{"compound": "LuCu4Al8", "space_group": "I4/mmm", "method": "r2SCAN", "degree of current spin polarization (negative when minority-spin dominated) [%]": 0.00, "min. plasma freq. over all directions [eV]": 4.43, "maximum directional plasma frequency ωp,max [eV]": 4.61, "resistivity scaling figure of merit ρ0 × λ [10⁻¹⁶ Ω m²]": 17.2, "resistivity–mean free path product along the most favorable axis [10⁻¹⁶ Ω m²]": 15.9, "(ρλ)_max (worst axis) [10⁻¹⁶ Ω m²]": 17.8}